Calculated properties

amorphous InGaZnO_x (In/Ga/Zn molar ratio 3/1/1), In atom (bonded to 6 O; 2.68 Å from the defect) at an O vacancy holding two H (charge +2; as one H on metal and a hydroxyl; the missing O was bonded to 4 In; nearest metals In at 2.1 Å, In at 2.5 Å, In at 2.6 Å, In at 3.1 Å and In at 3.7 Å) by HSE06 on r²SCAN geometries (remark: such values missed their lab check, which had only other elements; a learned potential made the glass) → ¹¹⁵In C_Q 177 MHz
amorphous phase of Nb2O5, one N2 molecule, guest in the most stable position of one cell, its centre 2.4 Å from the nearest atom of the empty glass, nearest guest–host pair N–O at 2.61 Å by r²SCAN on r²SCAN+rVV10 geometries (remark: not checked against measurements; a learned potential made the glass) → E(host + dissolved gas) − E(host) − E(free gas) 0.27 eV
amorphous phase of As2Se3, reaction As-As + HF → As-F + H-As of one molecule with one As-As bond, chosen typical bond 2.52 Å, attacked As 2×Se + 1×As, leaving As 2×Se + 1×As at 93°, 106° to the bond by PBE0-D3(BJ) on r²SCAN+rVV10 geometries (remark: a learned potential made the glass) → calculated Γ-point band gap of the cell before the molecule is introduced 2.58 eV, calculated HOMO–LUMO gap of the reactant-complex cell at Γ 2.51 eV, calculated HOMO–LUMO gap of the product cell at Γ 2.49 eV
gas-phase formation of Mo(SiCl3)Br3 and SiBrCl3 from MoBr4 and Si2Cl6 by silylation by ωB97X-D3(BJ) → entropy of reaction at 298 K and 1 bar 8.3 J/(mol K), reaction zero-point energy change ΔE_ZPE 0.3 kJ mol⁻¹
4H-SiC(000-1), with one H on each top C atom, after replacing 6.1 H per nm² by Br, 0.98 nm² cell by HSE06//r²SCAN+rVV10 (remark: on the hexagonally stacked one of this polytype's two terraces; r2SCAN+rVV10 missed its lab check on level shifts) → change in the vacuum level from the unmodified surface, with potentials aligned deep in the slab 1.67 eV
Mo(OH)Cl4* + H* → MoCl4* + H2O* on Mo/Si-terminated tetragonal MoSi2(110) by harmonic transition-state theory on optB88-vdW//rev-vdW-DF2 (remark: the same calculation in rev-vdW-DF2 missed its lab check on barriers; the saddle is only one stage's, and another may be higher; DFT didn't follow the whole path) → lg(kf/s⁻¹) at 200 °C, site-normalised, unit coverages 0.3, lg(kf/s⁻¹) at 300 °C, site-normalised, unit coverages 2.5, lg(kf/s⁻¹) at 400 °C, site-normalised, unit coverages 4.0, log10 of the reverse reaction rate per site in s⁻¹ at unit coverages and 300 °C 3.8
bare θ-TaN(0001), ending in Ta, Mo atom (in C6MoO6; bonded to 6 C, and to 2 Ta of the surface) of reacted Mo(CO)6 (split into C5MoO5 (on Ta) and CO (on Ta)), coverage 1.12 per nm² by RPBE ΔSCF on r²SCAN+rVV10 geometries (remark: not checked against measurements; the surface is metastable, as it has a lower form; other products may be lower; less sure for a transition metal in a compound) → vacuum-referenced Mo 3d5/2 binding-energy shift from Mo bonded to 6 C in gas-phase molybdenum hexacarbonyl (using the adsorbate-free surface's work function) -1.79 eV
V_O plus 2 N replacing 2 neighboring O, near the a-SiO2/a-InGaZnO4 heterointerface, distance from interface 1 into the amorphous InGaZnO4: 1.3 Å by TASK (remark: one site in one model; a metastable level in HSE06; the glass itself may hold the carrier; the defect moves or rebonds away from this site; a nearby site is lower; a lower state of another sort isn't counted; includes a wider rearrangement of the stack; an unsure charge correction; the same calculation in HSE06 missed its lab check) → Et − Ev (+5/+4), a-InGaZnO4 1.58 eV
H-covered Ge(001)-2×1, reaction Si2H6(g) + H* → Si2H5* + H2(g) (exchange with a surface group; the molecule's Si atom gives one of its own H atoms to the leaving group, and takes the surface's) at a surface Sn atom next to Ge, 2.56 nm² cell by rev-vdW-DF2//r²SCAN+rVV10 (remark: not checked against measurements) → E_ads of the unreacted molecule (negative = bound) -0.32 eV, reaction energy from separated reactants to separated products -0.57 eV, reaction energy from separated reactants to adsorbed products, before desorption -0.62 eV, desorption energy of the gaseous product 0.05 eV
monolayer NbOI2 in the NbOI2-type structure, εxx = εyy = +1%, uniform P → −P switching in a fixed cell by r2SCAN (remark: not checked against measurements) → ferroelectric switching barrier 54.33 meV per 8-atom cell
reactant-side complex in the gas-phase protolytic ligand exchange Ti(CH3)Cl3 + HN(CH3)2 → Ti(N(CH3)2)Cl3 + CH4, singlet state by PW6B95-D3(BJ)//ωB97X-D3(BJ) (remark: not checked against measurements) → H_rel (298 K, separated reactants as zero) -70.2 kJ mol⁻¹
pristine rhodium (111) substrate, O atom (bonded to 3 Rh of the surface) of the adsorbed product of the step OMe* → O* + CH3* (earlier: OMe is adsorbed alone), areal coverage of 1.01 per square nanometer by PBEsol ΔSCF on r²SCAN+rVV10 geometries (remark: not checked against measurements; the product may have lower forms) → core-level O 1s binding-energy shift (relative to O bonded to H and C in gaseous MeOH, after adding the adsorbate-free surface's work function) -3.77 eV
Ru(PF3)2 on Ru/Si-terminated RuSi(110) (CsCl type) with 6.2 P/nm² precoverage, lateral cell area: 0.97 nm² by optB88-vdW//rev-vdW-DF2 (remark: the same calculation in rev-vdW-DF2 missed its lab check on clean surfaces; the surface itself rearranges; the layer rearranges into a higher form than its reference, and a lower one may exist) → E_form using solid Ru and HF, PH3 and H2 gases as references -5.04 eV, ΔΔE_ads vs. clean surface (positive = weaker binding) -0.20 eV
SiMe3(NMe2) adsorbed on bare ZrN(100), coverage 0.73 per nm², intact by vdW-DF2 (remark: the same calculation in r2SCAN+rVV10 missed its lab check) → Ead (negative values indicate attraction to the surface) -0.91 eV
cubic carbon [Fd-3m, no. 227], substitutional Co on the C site at the Lomer dislocation core, Burgers vector 1/2⟨110⟩, line along ⟨110⟩, glide plane (001), core structure: 5/7 ring, one defect per 10.1 Å of line by HSE06 on r²SCAN geometries (remark: the same calculation in r2SCAN missed its lab check in Si; the crystal between the cell's cores is strongly sheared) → Eb to the dislocation (Eb > 0 attractive), EF at midgap, q_core = -1, q_bulk = 0 5.40 eV, defect–dislocation binding energy for q = +1, positive for attraction 3.41 eV, defect–dislocation binding energy for q = 0, positive for attraction 4.95 eV, defect–dislocation binding energy for q = -1, positive for attraction 6.02 eV, defect–dislocation binding energy for q = -2, positive for attraction 6.46 eV
thermal ALD of Cu on the (111) surface of Cu with an Cu(P(CH3)3)(acac) pulse then a SiH(CH3)3 pulse, doses: 10 Pa for 2 s then 100 Pa for 10 s, with 5 s purges, acac: acetylacetonate by a mean-field microkinetic model on r²SCAN+rVV10//rev-vdW-DF2 (worse than guessing on published processes) (remark: this model missed its lab check; the model has no sink for the precursor's carbon, so any that stays limits growth; self-limited growth, with solid SiO2 favoured; not yet steady; growth that counts as self-limited may still rise with the dose) → net growth per cycle of copper at a deposition temperature of 200 °C 0.57 atoms/nm²
clean Ge(100)-p(2×2) surface with asymmetric dimers, Mg atom (in C5H5Mg; bonded to 5 C, and to 2 Ge of the surface) of the adsorbed product of the step MgCp2 → Mg(C5H5)* + C5H5*, areal coverage of 0.78 per square nanometer by PBEsol ΔSCF on r²SCAN+rVV10 geometries (remark: not checked against measurements; the product may have lower forms) → core-level Mg 2p3/2 binding-energy shift relative to Mg bonded to 10 C in gaseous MgCp2 -1.69 eV
sapphire (aluminum(III) oxide), H_i-Hf_Al, charge +1, spin 1/2, about C1 symmetry, nucleus: O with 3 Al at 1.85 to 2.00 Å and 1 Hf at 1.99 Å, 2.33 Å from the atom with the most spin by r²SCAN on HSE06 geometries (remark: this charge is never the stable one) → ¹⁷O nuclear quadrupole coupling e²Qq/h 2.40 MHz, site spin magnetisation (Voronoi-cell integration) 0.022 electrons
solid phase of Be4(NO3)6O, molecular P3 phase with a 3-formula-unit primitive cell by r²SCAN+rVV10//rev-vdW-DF2 (remark: the same calculation in rev-vdW-DF2 missed its lab check on differences between like compounds; melting and decomposition are ignored) → log10(p_vap/Pa) at 25 °C -6.3, log10(p_vap/Pa) at 75 °C -2.9, log10(p_vap/Pa) at 125 °C -0.3, log10(p_vap/Pa) at 175 °C 1.6, T_sub(P_vap = 1 Torr) 463 K
Al(CH3)3 adsorbate on the RhAl(110) slab with mixed Al–Rh termination and a pre-existing F adlayer of 11.9 atoms/nm², lateral cell area: 1.01 nm² by rev-vdW-DF2 (remark: the surface itself rearranges; the layer rearranges into a lower form than its reference; an adsorbed state may be short-lived; it may split as it lands; the layer has a lower arrangement that the search missed; may include a further rebuilding of the surface) → nearest surface Rh distance from adsorbate Al 2.92 angstrom, d_min(Al_ads-Al_surf) 2.97 angstrom, nearest surface Rh distance from adsorbate C 2.23 angstrom, maximum Al-C bond length within the adsorbate 2.30 angstrom
encounter complex in the gas-phase protolytic reaction of Ta(CH3O)3(OH)2 with H2O yielding Ta(CH3O)2(OH)3 and CH3OH, singlet state by ωB97X-D3(BJ) → length of the Ta–O bond that is cleaved in the reaction 1.92 angstrom, bond order (Mayer) of the Ta–O bond broken on going from reactants to products 1.09, length of the H–O bond that is cleaved in the reaction 0.97 angstrom, bond order (Mayer) of the H–O bond broken on going from reactants to products 0.96, r_Ta–O (bond formed during the reaction) 2.40 angstrom, Ta–O Mayer BO (bond made in the reaction) 0.34
Si(100)-(2×1), with one F on each dimer atom, etch step (*Si)2(*SiF)SiF + F2(g) → (*Si)2SiF2 + *SiF2 (F2 breaking the Si-Si dimer bond; doped with As; As in place of a subsurface Si, two bonds from the site), 1.18 nm² cell by r²SCAN+rVV10 (remark: a state is metallic, and so sensitive to the k-mesh; for very heavy doping, and the dopant's effect is uncertain by about 0.1 eV) → minimum of the two new Si-F bond lengths in the product 1.58 angstrom, newly formed Si-F bond distance in the relaxed product, longer of two 1.58 angstrom
fluorite calcium difluoride, F_i-Na_Ca, charge state 0 by r2SCAN (remark: such values missed their lab check, which had only other elements) → initial-state ΔBE(F 1s) vs. defect-free crystal (single atom at r = 1.1 Å from defect center) 4.51 eV, F 1s binding energy shift from the defect-free crystal in the initial-state approximation, for one atom 2.1 Å from the defect centre (lower value of 2 site types at this distance) 1.69 eV, initial-state chemical shift of the fluorine 1s binding energy, referenced to the perfect lattice, for the atom with the higher value of 2 distinct kinds lying 2.1 Å from the centre of the defect 3.51 eV, initial-state F 1s core-level binding-energy shift relative to the perfect crystal, averaged over 3 atoms 2.5 Å from the defect center -0.45 eV, initial-state ΔBE(F 1s) vs. defect-free crystal (single atom at r = 2.6 Å from defect center) -0.44 eV, initial-state ΔBE(F 1s) vs. defect-free crystal (single atom at r = 3.0 Å from defect center) -0.39 eV
m-phase HfO2 (P21/c) containing strontium at 6.25% and molybdenum at 6.25% of all cations, no applied stress, one SQS realization with cell contents Hf28Sr2Mo2O64 by HSE06 on r²SCAN+rVV10 geometries (remark: not checked against measurements) → E_HOMO − E_HOMO(polar Pca2_1 phase), anion-aligned 0.02 eV, conduction-band offset relative to the polar Pca21 phase (anion-aligned) -0.14 eV